formula & space group & case & method & remark & result \\
\hline
InGa4Al3P8 & P-42m & Ge substituting for P (next to 1 Al, 2 Ga and 1 In), 1 in 16 & GGA-PBEsol & doubtful & substitution energy 1.61 eV \\
Bi₂UO₆(112̄0) surface & P3̄m1 & thickness t = 7.8 Å & r²SCAN & - & electron affinity 3.95 eV \\